Computed values

Calculations on orthorhombic ordered Hf<sub>0.5</sub>Zr<sub>0.5</sub>Nb (space group Cmm2, #35) with r²SCAN yield a Bader partial charge averaged over Hf sites of 0.10 e, a Bader partial charge averaged over Zr sites of 0.33 e and a Bader partial charge averaged over Nb sites of -0.22 e.
With r²SCAN, we obtain for tetragonal AgAu<sub>6</sub>Pt (space group P4/mmm, #123) a Bader partial charge averaged over Pt sites of -0.12 e, a Bader partial charge averaged over Ag sites of 0.31 e and a Bader partial charge averaged over Au sites of -0.03 e.
Calculations on monoclinic Hf<sub>2</sub>Si<sub>4</sub>V<sub>3</sub> (space group P2<sub>1</sub>/c, #14) with r²SCAN yield a Bader partial charge averaged over Hf sites of 1.45 e, a Bader partial charge averaged over V sites of 0.82 e and a Bader partial charge averaged over Si sites of -1.34 e.
With r²SCAN, we obtain for Pd3RhTe2 (space group Ibam) a Bader partial charge averaged over Pd sites of -0.11 e, a Bader partial charge averaged over Rh sites of -0.14 e and a Bader partial charge averaged over Te sites of 0.24 e.
With r²SCAN, we obtain for trigonal Ga<sub>2</sub>Pt<sub>2</sub>YZn (space group P-3m1, #164) a Bader partial charge averaged over Y sites of 1.85 e, a Bader partial charge averaged over Pt sites of -1.50 e, a Bader partial charge averaged over Zn sites of 0.44 e and a Bader partial charge averaged over Ga sites of 0.36 e.
With r²SCAN+rVV10, we obtain for tetragonal ordered CsSrSb<sub>0.5</sub>P<sub>0.5</sub> (space group P4mm, #99) a Bader partial charge averaged over Cs sites of 0.68 e, a Bader partial charge averaged over Sr sites of 1.35 e, a Bader partial charge averaged over Sb sites of -2.00 e and a Bader partial charge averaged over P sites of -2.07 e.
With r²SCAN, we obtain for orthorhombic Hf<sub>2</sub>MgN<sub>4</sub>Ti (space group Imma, #74) a Bader partial charge averaged over Mg sites of 1.73 e, a Bader partial charge averaged over Hf sites of 2.19 e, a Bader partial charge averaged over Ti sites of 1.83 e and a Bader partial charge averaged over N sites of -1.98 e.
With r²SCAN, we obtain for tetragonal MgPd<sub>9</sub>Ta<sub>2</sub> (space group P4/mmm, #123) a Bader partial charge averaged over Mg sites of 1.60 e, a Bader partial charge averaged over Ta sites of 1.62 e and a Bader partial charge averaged over Pd sites of -0.54 e.
With r²SCAN+U, we obtain for orthorhombic MoO<sub>4</sub>Ta (space group Cmmm, #65) a Bader partial charge averaged over Ta sites of 3.04 e, a Bader partial charge averaged over Mo sites of 2.05 e and a Bader partial charge averaged over O sites of -1.27 e.
With r²SCAN+rVV10, we obtain for rhombohedral BaP<sub>2</sub>Sn<sub>2</sub> (space group R-3m, #166) a Bader partial charge averaged over Ba sites of 1.29 e, a Bader partial charge averaged over Sn sites of 0.60 e and a Bader partial charge averaged over P sites of -1.25 e.
Calculations on Zr5Cu4Zn (space group P4/mmm) with r²SCAN yield a Bader partial charge averaged over Zr sites of 1.22 e, a Bader partial charge averaged over Cu sites of -1.25 e and a Bader partial charge averaged over Zn sites of -1.08 e.
With r²SCAN, we obtain for orthorhombic Al<sub>4</sub>Pt<sub>4</sub>Sc<sub>3</sub> (space group Immm, #71) a Bader partial charge averaged over Sc sites of 1.67 e, a Bader partial charge averaged over Pt sites of -3.10 e and a Bader partial charge averaged over Al sites of 1.85 e.